First-principles data

formula	space group	theory	result
MoPdPt14	P4/mmm	r²SCAN	minimum molybdenum–platinum bond distance d_min 2.74 angstrom; shortest Pt–Pt bond length 2.75 angstrom; minimum palladium–platinum bond distance d_min 2.77 angstrom
K3ReO5	No. 152	r²SCAN	minimum rhenium–oxygen bond distance d_min 1.79 angstrom; minimum potassium–oxygen bond distance d_min 2.62 angstrom
K3Bi2InS6	No. 12	r2SCAN+rVV10	minimum indium–sulfur bond distance d_min 2.68 angstrom; minimum bismuth–sulfur bond distance d_min 2.83 angstrom; minimum potassium–sulfur bond distance d_min 3.12 angstrom
Li2PuAlH8	No. 2	r²SCAN	minimum aluminum–hydrogen bond distance d_min 1.71 angstrom; minimum lithium–hydrogen bond distance d_min 1.83 angstrom; minimum plutonium–hydrogen bond distance d_min 2.27 angstrom
SrIrIn4	Pmma	r²SCAN	minimum iridium–indium bond distance d_min 2.62 angstrom; minimum strontium–iridium bond distance d_min 3.20 angstrom
CaNiAg	Imma	r²SCAN	shortest Ni–Ni bond length 2.65 angstrom; minimum nickel–silver bond distance d_min 2.67 angstrom; minimum calcium–nickel bond distance d_min 3.01 angstrom
YRhO3	No. 63	r²SCAN	minimum rhodium–oxygen bond distance d_min 2.02 angstrom; minimum yttrium–oxygen bond distance d_min 2.23 angstrom
Rb2LiFeAs2	No. 72	r2SCAN+rVV10	minimum iron–arsenic bond distance d_min 2.46 angstrom; minimum lithium–arsenic bond distance d_min 2.70 angstrom; minimum rubidium–arsenic bond distance d_min 3.42 angstrom
Pu2Rh3As	R-3m	r²SCAN	minimum rhodium–arsenic bond distance d_min 2.53 angstrom; shortest Pu–Pu bond length 2.80 angstrom
LaSnBi2	No. 123	r2SCAN+rVV10	minimum lanthanum–bismuth bond distance d_min 3.45 angstrom; minimum tin–bismuth bond distance d_min 3.45 angstrom
V7Cr	No. 139	r²SCAN	minimum vanadium–chromium bond distance d_min 2.54 angstrom; shortest V–V bond length 2.54 angstrom
Cs2PaIBr5	No. 107	r2SCAN+rVV10	minimum protactinium–bromine bond distance d_min 2.79 angstrom; minimum protactinium–iodine bond distance d_min 3.03 angstrom; minimum cesium–bromine bond distance d_min 3.94 angstrom